At the PBEsol level, Sr₂RuSnO₆ (space group #12) shows a shortest distance from Sn to its first shell of neighbours of 2.057 Å and a longest distance from Sn to its first shell of neighbours of 2.065 Å.
At the MACE-MPA-0 (machine-learned potential) level, In$_{2}$TaNbO$_{8}$ (space group No. 119) shows a lowest optical phonon at the zone centre (negative if imaginary) of -59.44 cm⁻¹.
At the rev-vdW-DF2 level, MoSeTe (space group P-6m2) (+5.4% shear strain between [11-20] and [1-100]) (remark: doubtful: the gap is so narrow that the bands may be crossed or inverted) shows a calculated smallest direct gap of 0.495 eV.
At the SevenNet-l3i5 (machine-learned potential) level, Nb₂WCN₂ (space group #46) shows a volume of 11.1 Å³ per atom.